First-principles data

Ti3CuAl2 (Pm)
functional: DFT-PBEsol
V/N: 15 Å³ per atom

CsLaSeTe (R3m, rhombohedral)
functional: r2SCAN+D3(BJ)-ATM+SOC
V/N: 39 Å³ per atom